DFT results

1. delafossite RhPdO2: MACE-MPA-0 (machine-learned potential) volume 12.6 Å³/atom
2. Ga4P2AsSb (P3m1, trigonal), -2% [1-100] uniaxial strain: GFN1-xTB (tight binding) volume 24.1 Å³/atom